Computed values

DFT-r2SCAN run on Ge3Si2C (100) (I-4m2), H-passivated thin film, t = 7.4 Å finished: E_surf with the bulk solid and H2 molecules as reference states = -0.237 J/m^2